{"compound": "one Ar atom on free-standing monolayer 1H-WS2 with a vacancy of one W and three of its S neighbours (cut from the upper face)", "system": "physisorbed on the top face, at its minimum", "method": "r²SCAN+rVV10", "remark": "the defect has reconstructed, with an atom moved to another site", "signed height above the sheet's mid-plane [angstrom]": 3.01, "radial distance from the surface normal through the defect centre [angstrom]": 1.79, "atoms-in-molecules (Bader) charge of the argon atom [e]": -0.01, "d_min(guest Ar–sheet W) [angstrom]": 4.17, "d_min(guest Ar–sheet S) [angstrom]": 3.76, "maximum displacement magnitude u_max among sheet atoms [angstrom]": 2.35}
{"compound": "one In atom on free-standing monolayer 1H-MoS2 with one S vacancy in the top face, under 2% biaxial tensile strain", "system": "in its adsorbed configuration, reached from the upper face", "method": "r²SCAN+rVV10", "remark": "this method missed its lab check", "z coordinate relative to the sheet's mid-plane [angstrom]": 2.81}